Simulation summary

gaseous PO2H, name: hydridodioxophosphorus / binary-encounter-Bethe (BEB) theory on G0W0 levels//ωB97X-D3(BJ) (remark: not checked against measurements) / total EI cross section (15 eV): 0.280 Å² / total EI cross section (20 eV): 1.42 Å² / total EI cross section (30 eV): 3.38 Å² / total EI cross section (50 eV): 5.27 Å² / total EI cross section (70 eV): 5.89 Å² / total EI cross section (100 eV): 5.99 Å²
gaseous WF5(NCO), name: pentafluoro(isocyanato)tungsten / binary-encounter-Bethe (BEB) theory on G0W0 levels//ωB97X-D3(BJ) (remark: not checked against measurements) / total EI cross section (15 eV): 0.260 Å² / total EI cross section (20 eV): 2.10 Å² / total EI cross section (30 eV): 6.46 Å² / total EI cross section (50 eV): 11.1 Å² / total EI cross section (70 eV): 13.1 Å² / total EI cross section (100 eV): 14.0 Å²
gaseous OH, name: hydroxyl radical / binary-encounter-Bethe (BEB) theory on G0W0 levels//ωB97X-D3(BJ) (remark: not checked against measurements) / total EI cross section (15 eV): 0.0654 Å² / total EI cross section (20 eV): 0.400 Å² / total EI cross section (30 eV): 1.02 Å² / total EI cross section (50 eV): 1.67 Å² / total EI cross section (70 eV): 1.92 Å² / total EI cross section (100 eV): 1.99 Å²